Simulation summary

## orthorhombic Ca3MgO4 [Pmmm, no. 47], F replacing O (site 2 of 3), 1 in 16
hybrid DFT (HSE06) results
theoretical width of the largest electronic gap close to EF: 5.514 eV
theoretical E_LUMO − E_HOMO: 0.000 eV

## tetragonal Cu6MnO8 [I4/mmm, no. 139], Al replacing Cu, 1 in 12
DFT (r2SCAN) results
lattice constant a: 6.418 Å
unit cell dimension c: 9.045 Å
mean distance between the dopant and its 4 nearest neighbours: 1.784 Å
volume change per atom: 0.531 %

## cubic Hf3N4 [I-43d, no. 220], La replacing Hf, 1 in 12
hybrid DFT (HSE06) results
theoretical E_LUMO − E_HOMO: 0.000 eV

## trigonal Mg2B [P-3m1, no. 164], (11-20) facet, 7.8 Å film
hybrid DFT (HSE06) results
remark: doubtful: it includes the strain energy of another functional's geometry
γ_surf: 1.2 J m⁻²

## SrSnO2 [Pmmn]
MACE-MPA-0 (machine-learned potential) results
V/N: 22 Å³/atom

## hexagonal Ca2Cu2PAs [P-6m2, no. 187], (11-20) facet, 8.1 Å film
DFT-PBEsol results
CBM depth below vacuum: 3.1 eV

## rhombohedral TaIrCu3Ni [R3m, no. 160]
MS-PBEl results
ΔHf: -0.2 eV/atom

## monoclinic Zr6MoAg [C2/m, no. 12]
DFT (r2SCAN) results
minimum distance between any two atoms: 2.911 Å

## rhombohedral Y8ZnTe4Se3 [R-3m, no. 166], neutral antisite Te on the Y sublattice (next to 3 Se and 3 Te), 32-atom cell
hybrid DFT (HSE06) results
DOS within ~0.4 eV of EF: 0.273 states/eV per atom

## tetragonal Ga3Al4As7 [I-4m2, no. 119], In replacing Ga (site 1 of 2), 1 in 6
hybrid DFT (HSE06) results
theoretical width of the largest electronic gap close to EF: 1.911 eV
theoretical E_LUMO − E_HOMO: 1.911 eV

## tetragonal La2Ni3AgSi4 [P-4m2, no. 115], neutral antisite Ag on the La sublattice, 30-atom cell
DFT (r2SCAN) results
DOS within ~0.4 eV of EF: 0.480 states/eV per atom

## tetragonal PdTl2 [I4/mcm, no. 140]
PET-OMat-S (machine-learned potential) results
ΔHf: -0.1 eV/atom

## GaSeS [P1], neutral S vacancy (3-fold site), 36-atom cell
hybrid DFT (HSE06) results
theoretical width of the largest electronic gap close to EF: 1.743 eV
theoretical E_LUMO − E_HOMO: 1.743 eV

## tetragonal K3OBr [P4/mbm, no. 127], (100) facet, 7.3 Å film
HISS results
CBM depth below vacuum: 0.8 eV

## cubic Ba4CaNb3O12 [Im-3m, no. 229], Ta replacing Nb, 1 in 6
PET-MAD-S 1.6 (machine-learned potential) results
substitution energy: -0.6 eV

## hexagonal ScInS2 [P63/mmc, no. 194], (11-20) facet, 3.7 Å film
AM05 results
remark: doubtful: it includes the strain energy of another functional's geometry
γ_surf: 0.4 J m⁻²